First-principles data

[PBEsol ΔSCF on HSE06 geometries] amorphous InGaZnO₄ with an amorphous Al₂O₃ overlayer, Zn atom (bonded to 3 O at 1.99 to 2.10 Å and 1 Ga at 2.46 Å; 1.8 Å from the defect's centre; 3.9 Å into the amorphous InGaZnO4 from the interface) at an O vacancy (charge 0; 3.9 Å into the amorphous InGaZnO4 from the interface) in a stack (remark: atoms' shifts narrowly missed their lab check; one small model of the interface; includes a wider rearrangement of the stack): E_B − ⟨E_B⟩ for Zn 2p (average taken inside the amorphous InGaZnO₄ without the defect) = -0.15 eV, initial-state term of the Zn 2p XPS chemical shift, measured from the mean peak position within the amorphous InGaZnO₄ layer of the model without the defect = 0.54 eV, ΔBE(Zn 2p), final-state component, w.r.t. avg. BE inside defect-free a-InGaZnO₄ = -0.69 eV
[RPBE] Co (P6₃/mmc, hexagonal), interstitial F (Fᵢ) diffusion, ferromagnetic, highest transition state on the 3D diffusion path, F with 7 Co neighbors: minimum F-Co distance = 1.91 Å, separation of the fluorine atom from the closest ideal F-neighboring cobalt lattice site = 1.46 Å, fluorine hopping distance = 1.53 Å
[r2SCAN] a-InGaZnO (In:Ga:Zn = 2:3:1), O atom (bonded to 1 In, 1 Ga and 1 Zn; to 2 In, 1 Ga and 1 Zn without the defect; 3.75 Å from the defect) at an O vacancy holding one H (charge +1; as H on metal; the missing O was bonded to 2 Ga and 1 Zn; nearest metals Ga at 1.7 Å, Ga at 1.7 Å, Zn at 2.6 Å, Ga at 3.5 Å and Zn at 3.5 Å) (remark: not checked against measurements; a learned potential made the glass; includes a lasting rearrangement of the glass; without the cell's charged background, about 0.2 eV higher per unit of positive charge; with the core hole its sign may differ): initial-state contribution to the O 1s binding energy shift from the average over O atoms in the defect-free film = 0.09 eV, initial-state O 1s core-level shift (CLS) from the same atom's binding energy in the pristine structure = -0.17 eV
[HISS] threefold-coordinated Ge atom with one dangling bond and three Ge neighbours, near the interface between GeO₂ and Ge(110), located in Ge, interface 1 at a distance of 0.9 Å (remark: one site in one model; shallow levels aren't counted): thermodynamically stable charge state with the Fermi level at the Ge valence band maximum = 0.00 e, defect charge state with the Fermi level at the Ge conduction band edge = -1 e
[r2SCAN] Si₂W (I4/mmm, tetragonal), one H atom captured by the Si monovacancy, H coordinated by 1 W and 4 Si: minimum H-W distance = 1.76 Å, minimum H-Si distance = 2.27 Å, d(H–V_Si) with the vacancy at the nearest ideal Si site = 0.88 Å
[HSE06-D3(BJ)//r2SCAN+rVV10 with a ωB97M-V cluster correction] Si(110) with a monolayer of F (one on each outermost Si atom), etch step H(g) → H (on the site's own Si), with none of the surface's bonds parted (the first reaction of H• near the Si-Si chain bond of (*Si)(*SiF)2SiF), computational cell spanning 1.25 nm² in the surface plane (remark: not checked against measurements): E(product) − E(separated reactants) = -0.42 eV
[r2SCAN] sigma-5 (210)[001] symmetric tilt grain boundary in fcc Au with B impurity, solute coverage of one atom per 0.76 nm² (remark: not checked against measurements): ΔE_seg,FS from interstitial bulk Au, minimum-energy site on either fracture surface, negative if bound = -0.90 eV
[PBEsol on HSE06 geometries] monoclinic HfO₂, complex formed by Hf-site Al and Hf-site Nb, charge +1, spin 1/2, about C1 symmetry, nucleus: Al with 6 O at 1.84 to 2.09 Å, part of the defect, 2.07 Å from the atom with the most spin (remark: a lower, rearranged state exists; the sign means little, as η is near 1): ²⁷Al nuclear quadrupole coupling constant (NQCC) = -5.28 MHz
[r2SCAN] substitutional hafnium on an niobium site in a-NbN, mean across local environments, one per site (remark: a learned potential made the glass): Q_B(Hf) = 1.97 e, atomic volume of Hf from Bader analysis = 11.7 Å^3, on-site magnetic moment of Hf = 0 μ_B, d_min(Hf–X), X = any neighbouring atom = 2.15 Å
[HSE06] zinc-blende InP (F4̄3m, cubic), interstitial In, minimum-energy configuration at every charge state: formation energy change ΔE_form at the VBM for defect charge +1 and a -1.5% hydrostatic change in cell volume = 211 meV, formation energy change ΔE_form at the VBM for defect charge +1 and a +1.5% hydrostatic change in cell volume = -203 meV, formation energy at -2% (001) biaxial strain relative to the unstrained crystal, charge state +1, Fermi level at the valence band maximum = 324 meV, formation energy at +2% (001) biaxial strain relative to the unstrained crystal, charge state +1, Fermi level at the valence band maximum = -136 meV, change in defect formation energy at -1% strain under uniaxial stress along [110], charge state +1, Fermi level at the VBM = 112 meV, change in defect formation energy at +1% strain under uniaxial stress along [110], charge state +1, Fermi level at the VBM = -34 meV
[r2SCAN with semicore states] amorphous In-Ga mixed oxide with a molar In-to-Ga ratio of 3:1, In atom (bonded to 6 O at 2.12 to 2.26 Å), pristine, quenched model 5 (remark: such values missed their lab check, which had only other elements; a learned potential made the glass): ¹¹⁵In NMR quadrupolar coupling parameter C_Q = -181 MHz
[r2SCAN+rVV10] amorphous SiOCN with 11 at.% H (Si₄₀O₄₀N₁₈C₁₀H₁₄ model), reaction Si-N + CH3OH → Si-OCH3 + H-N of one molecule with one Si-N bond, one site chosen for a low TS energy: bond length 1.72 Å, Si under attack bound to 1 O and 3 N, departing N bound to 1 H and 2 Si at 116° and 116° from the bond (remark: the glass is a bond-switching model; the attacked bond doesn't fully break): ZPE correction to the barrier measured from the separated reactants (free gas and empty glass) = -0.05 eV, ZPVE contribution to the reaction energy ΔE_r (w.r.t. the gas-phase reactant and guest-free glass) = 0.10 eV
[ωB97M-V/SMD//B3LYP-D4] SiF₂-Si + H₂SO₅ reaction (aqueous Si-Si oxidation, Si(100) modeled as an edge of the H-terminated Si10 cage), 3 extra waters included explicitly, relative to the preassociated etchant at 1 M, multistep oxidation path (remark: this method missed its lab check): Gibbs energy of activation at 25 °C taken as the largest increase from the reactants or any preceding minimum = 82.0 kJ mol⁻¹, log10 of the pseudo-first-order Eyring rate constant per bond in s⁻¹ at 25 °C and 1 mol/L preassociated etchant = -1.6
[DD-PBE0 on HSE06 geometries] α-quartz O₂Si (P3₂21, trigonal), complex formed by Si-site Ge and the Li interstitial, charge 0, spin 1/2, about C1 symmetry, nucleus: O with 1 Si at 1.60 Å and 1 Ge at 1.81 Å, 1.81 Å from the atom with the most spin (remark: this charge is never the stable one): isotropic ¹⁷O hyperfine constant A_iso = -128 MHz, anisotropic ¹⁷O hyperfine coupling constant b (A∥ = a + 2b) = -28.0 MHz, oxygen-17 quadrupole coupling constant (QCC) = -4.91 MHz, Voronoi spin population of the atom = 0.164 electrons
[r2SCAN ΔSCF on r2SCAN+rVV10 geometries] pristine (1̄11) facet of m-ZrO₂, surface Zr atom (bonded to 6 O, and to C of the adsorbate; 0.7 Å below the adsorbate-free surface's top heavy atom; one of 2 alike) beside the adsorbed product of the step ZnEt* → Zn* + Et* (earlier: ZnEt2 dissociates at its bond to Et), adsorbed at a surface density of 0.75 × 10¹⁴ per cm² (remark: its lab check passed, but had no case like this; the product may have lower forms; less sure for a transition metal in a compound): zirconium 3d5/2 core-electron binding energy shift (ΔCEBE) from the same level in the substrate = -0.45 eV, Zr 3d5/2 BE shift from the substrate line (initial-state part only) = -0.43 eV, final-state (screening) contribution to the Zr 3d5/2 binding energy shift from the substrate line = -0.02 eV
[rev-vdW-DF2] the transition state for diffusion of O into the Ru(10-11) surface, the most weakly bound atom of an adsorbed layer of 4.5 O atoms/nm² (3 per cell), with the others left on the surface, between its most stable site on the surface and that up to 2.15 Å deep: vertical position of O above the clean surface's outermost atoms = -0.37 Å, closest oxygen–ruthenium contact distance = 1.88 Å, r(O···O) to the closest other O in the layer = 3.56 Å, Bader effective charge of O = -0.95 e